Calculated properties

DD-r2SCAN run on monoclinic HfO2, interstitial F (F_i), total magnetic moment 1 μB for q = 0 and 0 μB for q = -1, metastable configuration at q = -1 (remark: the host also self-traps holes; from an extrapolated curve; such barriers missed their lab check, and real ones can be far lower) finished: classical capture barrier from the configuration-coordinate curves (hole capture at charge -1) = 0.07 eV
DD-r2SCAN run on wurtzite GaN, vacancy-Cd pair (V_N–Cd_Ga), net spin moment: 0 μB for charge +2, 1 μB for charge +1 (remark: one charge is never the lowest (negative U); from an extrapolated curve; such barriers missed their lab check, and real ones can be far lower) finished: classical capture barrier from the configuration-coordinate curves (electron capture at charge +2) = 0.97 eV
DD-r2SCAN run on 4H-SiC (P63mc, No. 186), C vacancy (V_C), at a cubic (k) C lattice site, total spin moment 1 μB in the -1 charge state and 0 μB in the -2 charge state (remark: one charge is never the lowest (negative U); this level is far from its measurements; such barriers missed their lab check, and real ones can be far lower) finished: classical capture barrier from the configuration-coordinate curves (electron capture at charge -1) = 0.01 eV, Marcus capture barrier (electron capture at charge -1) = 0.00 eV, Marcus capture barrier (hole capture at charge -2) = 1.76 eV
DD-r2SCAN run on InGaZnO4 (P2/m, No. 10), vacancy-Al pair (V_O–Al_Zn), cation-ordered structure, O site coordinated by 3 In + 1 Zn (mean distance 2.12 Å), total magnetic moment 0 μB for q = +3 and 1 μB for q = +2 (remark: one charge is never the lowest (negative U); the pair isn't bound at some charges; such barriers missed their lab check, and real ones can be far lower) finished: classical capture barrier from the configuration-coordinate curves (hole capture at charge +2) = 1.01 eV
HSE06 run on β-Si3N4, Si interstitial (Si_i), net spin moment: 1 μB for charge +1, 0 μB for charge 0 (remark: the spin is unsure; such barriers missed their lab check, and real ones can be far lower) finished: classical capture barrier from the configuration-coordinate curves (electron capture at charge +1) = 1.89 eV, Marcus capture barrier (electron capture at charge +1) = 0.38 eV, Marcus capture barrier (hole capture at charge 0) = 1.77 eV
DD-r2SCAN run on diamond cubic Si (Fd-3m), interstitial Ti, net spin 2 μB at charge +2 and 3 μB at charge +1 (remark: this level is far from its measurements; from an extrapolated curve; such barriers missed their lab check, and real ones can be far lower) finished: classical capture barrier from the configuration-coordinate curves (hole capture at charge +1) = 0.00 eV
HISS run on α-quartz SiO2 (P3221), Ir on Si's site, net spin 0 μB at charge +1 and 1 μB at charge 0, in a metastable form at charge 0 (remark: such barriers missed their lab check, and real ones can be far lower) finished: classical capture barrier from the configuration-coordinate curves (hole capture at charge 0) = 0.75 eV, Marcus capture barrier (hole capture at charge 0) = 0.35 eV
HISS run on α-Al2O3 (R-3c), Ir on Al's site, net spin 2 μB at charge -2 and 1 μB at charge -3 (remark: one charge is never the lowest (negative U); the spin is unsure; a lower electronic state was found; one vibration describes it poorly; the carrier changes its orbital on the way; such barriers missed their lab check, and real ones can be far lower) finished: classical capture barrier from the configuration-coordinate curves (electron capture at charge -2) = 0.57 eV, Marcus capture barrier (electron capture at charge -2) = 0.16 eV, Marcus capture barrier (hole capture at charge -3) = 2.30 eV
HSE06 run on zinc-blende Si0.5Ge0.5 (F-43m, No. 216), Tc atom occupying a Si lattice site (Tc_Si), ordered alloy, total magnetic moment 2 μB for q = +1 and 1 μB for q = 0 (remark: such barriers missed their lab check, and real ones can be far lower) finished: classical capture barrier from the configuration-coordinate curves (electron capture at charge +1) = 2.46 eV, classical capture barrier from the configuration-coordinate curves (hole capture at charge 0) = 0.01 eV, Marcus capture barrier (hole capture at charge 0) = 0.01 eV
HISS run on beta-Ga2O3, Li atom occupying a Ga lattice site (Li_Ga), on Ga bonded to 4 O at 1.84 Å on average, magnetization 1 μB per cell at charge -1 and 0 μB per cell at charge -2, not the lowest-energy form at charge -2 (remark: such barriers missed their lab check, and real ones can be far lower) finished: classical capture barrier from the configuration-coordinate curves (electron capture at charge -1) = 0.33 eV, Marcus capture barrier (electron capture at charge -1) = 0.34 eV
DD-r2SCAN run on baddeleyite (ZrO2), S atom occupying an O lattice site (S_O), O sublattice position coordinated by 3 Zr atoms, mean separation 2.09 Å, total spin magnetization 0 μB (charge state +4), 1 μB (charge state +3) (remark: it has rearranged away from the named sites; one charge is never the lowest (negative U); a lower electronic state was found; one vibration describes it poorly; the host also self-traps holes; such barriers missed their lab check, and real ones can be far lower) finished: classical capture barrier from the configuration-coordinate curves (hole capture at charge +3) = 0.01 eV, Marcus capture barrier (hole capture at charge +3) = 0.01 eV
r2SCAN run on sinoite (Si2N2O), Si vacancy (V_Si), net spin moment: 1 μB for charge -3, 0 μB for charge -4 (remark: an unsure charge correction; such barriers missed their lab check, and real ones can be far lower) finished: classical capture barrier from the configuration-coordinate curves (electron capture at charge -3) = 0.19 eV, Marcus capture barrier (electron capture at charge -3) = 0.25 eV
r2SCAN run on HfSiO4 (I41/amd, No. 141), O vacancy (V_O), net spin moment: 0 μB for charge -2, 1 μB for charge -3 (remark: the spin is unsure; a lower electronic state was found; such barriers missed their lab check, and real ones can be far lower) finished: classical capture barrier from the configuration-coordinate curves (electron capture at charge -2) = 0.10 eV, Marcus capture barrier (electron capture at charge -2) = 0.10 eV